Simulation summary

PBE gives KAlS<sub>2</sub> in C2 (no spin) a volume per atom of 26.2 Å³ per atom.